First-principles data

[Stillinger-Weber (force field)] CdZn4S5 (R3m), +1.2% biaxial strain in the (0001) plane: volume = 21 Å³/atom
[SevenNet-0 (machine-learned potential)] KBaTi2O6 (P4/mmm): volume = 13 Å³/atom
[PET-MAD-S 1.6 (machine-learned potential)] InGaAl3Sb5 (Imm2): volume = 30 Å³/atom
[LDA] Si2GeSn (Pmm2), +3% equibiaxial strain in (001): volume = 24 Å³/atom